| compound | space group | method | remark | result | experimental value |
|---|---|---|---|---|---|
| Yb$_2$CdS$_4$ | Fd$\bar{3}$m | vdW-DF3-opt2 | - | lattice constant a 11.097 Å | a = 11.04 Å (spinel) |
| BiTeI (bismuth telluroiodide) | P3m1 | revPBE | it relaxed far from the starting structure | lattice constant a 4.479 Å; lattice constant c 9.747 Å | a = 4.31, c = 6.83 Å (CdI2 type (C6)) |